First-principles data

| Compound | Symmetry | Case | Theory | Remark | Result |
|---|---|---|---|---|---|
| ordered In0.5Ga0.5P0.25Sb0.75 | Amm2 | point defect Sb_P^{0}, 32-atom supercell | MS-B86bl | - | computed electronic gap between occupied and empty levels 0.000 eV |
| Cs2 Fe2 I7 Te1 | P1 | middle pair | GGA-PBEsol | not the ground state | computed electronic gap between occupied and empty levels 0.046 eV |
| wolframite-type nickel molybdate | - | point defect Li_Ni, 25% Li doping | B1WC | not the ground state | computed electronic gap between occupied and empty levels 0.000 eV; net spin magnetization integrated over the cell 5 μ_B; largest atomic spin magnetic moment 1.496 μ_B |
| Al1 In2 N6 Sc3 | P2/m | point defect C_N (next to 4 In and 2 Sc), 16.7% C doping | LDA | - | computed electronic gap between occupied and empty levels 0.000 eV |
| Mo1 S1 Se1 | P3m1 | point defect Fe_Mo (next to 3 S and 3 Se), substituted fraction x = 1/12 | HSE06+D3(BJ) | - | computed electronic gap between occupied and empty levels 0.000 eV; net spin magnetization integrated over the cell 2 μ_B; largest atomic spin magnetic moment 3.081 μ_B |
| Bi1 Ga16 Se15 | P3m1 | - | HSE06+D3(BJ) | - | computed electronic gap between occupied and empty levels 0.000 eV |
| ordered W0.25Mo0.75STe | Cm | point defect V_Te^{0} (site 1 of 4), 24-atom supercell | rVV10 | - | computed electronic gap between occupied and empty levels 0.000 eV |
| wurtzite indium antimonide | - | point defect Cd_In, 12.5% Cd doping | SG4 | - | computed electronic gap between occupied and empty levels 0.000 eV |
| MgIn2SnAs4 | I-42m | Ga substituting for Mg, 1 in 4 | GGA-PBEsol | - | computed electronic gap between occupied and empty levels 0.000 eV |
| ordered Si0.5Ge0.25Sn0.25 | I212121 | point defect P_Si (next to 2 Ge and 2 Si), substituted fraction x = 1/16 | GGA-PBEsol | - | computed electronic gap between occupied and empty levels 0.000 eV |
| Cu2 S3 Si1 | Cm | point defect Cl_S (next to 3 Cu and 1 Si), substituted fraction x = 1/18 | GGA-PBEsol | - | computed electronic gap between occupied and empty levels 0.033 eV |
| ordered ScTa0.5Nb0.5O4 | Immm | point defect N_O (next to 2 Sc and 1 Ta), 12.5% N doping | LDA | - | computed electronic gap between occupied and empty levels 0.000 eV |
| hafnium trisulfide (HfS3) | P21/m | point defect Lu_Hf, substituted fraction x = 1/8 | DD-RSH-CAM | - | computed electronic gap between occupied and empty levels 0.000 eV |
| In2Ga2P3Sb | P1 | - | GGA-PBEsol | - | computed electronic gap between occupied and empty levels 0.000 eV |
| Pb2 Se3 Tl2 | P-1 | point defect Bi_Pb, substituted fraction x = 1/8 | LDA | - | computed electronic gap between occupied and empty levels 0.000 eV |
| Bi1 Sc1 Se4 Tl2 | P2/m | point defect Se_Sc^{0}, 32-atom supercell | HSE | - | computed electronic gap between occupied and empty levels 0.000 eV |
| Ag2BiSbSe4 | Imma | As substituting for Se (next to 3 Ag, 1 Bi and 2 Sb), 1 in 16 | rev-vdW-DF2 | - | computed electronic gap between occupied and empty levels 0.000 eV |
| Rb2MnHgCl6 | I4/mmm | - | GGA-PBEsol | not the ground state | computed electronic gap between occupied and empty levels 0.000 eV |
| ordered Ga0.625Al0.375As0.25Sb0.75 | Pm | point defect C_As (next to 2 Al and 2 Ga), substituted fraction x = 1/4 | GGA-PBEsol | - | computed electronic gap between occupied and empty levels 0.000 eV |
| Al1 Mn1 S4 Sc1 | Imma | - | LDA | - | computed electronic gap between occupied and empty levels 0.000 eV |
| ScInMn2O6 | R3 | Ga substituting for In, 1 in 4 | HSE | - | computed electronic gap between occupied and empty levels 1.019 eV; net spin magnetization integrated over the cell 32 μ_B; largest atomic spin magnetic moment 4.416 μ_B |
| SnGe4Si | P3m1 | - | WC | - | computed electronic gap between occupied and empty levels 0.000 eV |
| ordered Cd0.25Hg0.75Se | I-42m | point defect In_Cd, substituted fraction x = 1/4 | r²SCAN | - | computed electronic gap between occupied and empty levels 0.000 eV |
| Cu2 Ni1 O4 Sn1 | P2/m | - | LDA | - | computed electronic gap between occupied and empty levels 0.000 eV |